Calculated properties

rev-vdW-DF2 run on α-cristobalite SiO2(101) with 4.9 single silanols per nm², band of the Si-O stretch of OH bonded to Hf and Si (one mode per cell) at the reacting site after the step O-HfCl3* + O → O-HfOCl2* + Cl (earlier: HfCl4 binds at O-H and loses Cl as HCl), 1.6 nm² cell (remark: such values missed their lab check in r2SCAN+rVV10; the product may have lower forms) finished: harm. freq. = 775 1/cm